DFT results

compound	symmetry	functional	remark	excess enthalpy over a mechanical mixture of P6/mmm CaZn$_5$ and P6/mmm CaCu$_5$ [meV/atom]
Cu$_3$Zn$_2$Ca	Cmmm	DFT (r2SCAN)	doubtful	-27.45